crystal & method & work of separation per unit area [J m-2] & shortest interfacial contact distance [Å] & interface dipole [eV] \\
\hline
R-3m KDyS2(0001) on P21/m V2O5(001) & r2SCAN+rVV10 & 0.61 & 2.58 & -4.99 \\